First-principles data

| Formula | Symmetry | Case | Theory | Remark | Total spin magnetic moment of the cell [μ_B] | Largest atomic spin magnetic moment [μ_B] |
|---|---|---|---|---|---|---|
| SrMg2As2 | P-3m1 | Sb substituting for Mg, under -3% of biaxial strain in the (0001) plane (on the ordered crystal's own axes), 1 in 12 | SCAN | doubtful: the moment doesn't fit the electron count, so bands are partly filled on this k-mesh | 0.558 | 0.067 |
| La1 O8 Ta2 Y1 | P2, monoclinic | N_O (site 2 of 4), 1 in 16 | PBE | - | 1 | 0.566 |